DD-PBE0 on HSE06 geometries predicts that a pair made of hafnium replacing silicon and a native oxygen interstitial in α-quartz SiO$_{2}$ (charge +2, spin 1, about C1 symmetry, nucleus: Hf with 6 O at 1.89 to 2.62 Å, part of the defect, 3.44 Å from the atom with the most spin) (remark: the isotropic part lacks core polarization) has a ¹⁷⁷Hf Fermi contact hyperfine interaction of -0.51 MHz and a ¹⁷⁷Hf dipolar HFC A$_{dip}$ (A∥ = A$_{iso}$ + 2A_dip) of 0.05 MHz. PBEsol on HSE06 geometries gives Ca on Ga's site in β-Ga2O3 in C2/m (charge 0, spin 1/2, on the Ga site with 6 O at a mean 2.00 Å, about C1 symmetry, nucleus: Ga with 6 O at 1.94 to 2.08 Å, 4.41 Å from the atom with the most spin) (remark: the isotropic part lacks core polarization) a gallium-69 contact hyperfine constant of -10.1 MHz and a ⁶⁹Ga anisotropic hyperfine parameter b (A∥ = a + 2b) of 0.72 MHz. r2SCAN+rVV10 gives MoCl$_{5}$ on amorphous Al$_{2}$O$_{3}$ (7.2 F per nm²) (coverage 0.90 per nm², reacted: split into MoCl4 (on Al and O) and Cl (on Al), 1 Mo-Cl bond opened) (remark: not checked against measurements; one small patch, and a learned potential made the glass; the surface is metastable, as it has a lower form; other products may be lower) a reactive adsorption energy from the gas (negative if exothermic) of -1.73 eV. hybrid DFT (HSE06) gives a pair made of tungsten replacing hafnium and a hafnium monovacancy in monoclinic HfO$_{2}$ in P2$_{1}$/c (charge -1, spin 1/2, about C1 symmetry, nucleus: Hf with 7 O at 2.04 to 2.26 Å, 4.28 Å from the atom with the most spin) (remark: this charge is never the stable one; the isotropic part lacks core polarization) a ¹⁷⁷Hf Fermi contact hyperfine interaction of 1.73 MHz and a ¹⁷⁷Hf dipolar HFC A$_{dip}$ (A∥ = A$_{iso}$ + 2A_dip) of 0.38 MHz. r2SCAN ΔSCF on r2SCAN+rVV10 geometries predicts that a C atom (in C2H6AlCl; bonded to 3 H and Al; one of 2 alike) of reacted AlMe2Cl (turned into C2H6AlClF (with F from the slab, on Si)) on F/Si(111) (1 ML, one F on each top Si) (coverage 0.87 × 10¹⁴ cm⁻²) (remark: its lab check passed, but had no case like this; an idealized termination; other products may be lower) has a C 1s binding energy (referenced to the vacuum level of the adsorbate-free surface, calibrated to one measured line) of 289.10 eV. PBEsol on HSE06 geometries predicts that rhenium replacing silicon in β-Si$_{3}$N$_{4}$ (charge +1, spin 1, about Cs symmetry, nucleus: Si with 4 N at 1.71 to 1.75 Å, 3.15 Å from the atom with the most spin) (remark: the isotropic part lacks core polarization) has an isotropic ²⁹Si hyperfine parameter A$_{iso}$ of -10.9 MHz and an anisotropic part b of the silicon-29 hyperfine interaction (where A∥ = a + 2b) of -1.26 MHz. harmonic transition-state theory on rev-vdW-DF2 gives the reaction Rh(C2H4)2(acac)* → Rh(CH3C(O)CHC(CH2)O)(C2H4)2* + H* on Rh(111) precovered with 10.2 H per nm² (1.57 nm² cell, acac: acetylacetonate) (remark: this method missed its lab check on clean surfaces' barriers; may be too fast, as any rise to the separated fragments isn't counted) a log₁₀ of the forward rate constant k$_{f}$ (s⁻¹) at 200 °C of 9.1, a log₁₀ of the forward rate constant k$_{f}$ (s⁻¹) at 300 °C of 9.8 and a log₁₀ of the forward rate constant k$_{f}$ (s⁻¹) at 400 °C of 10.3.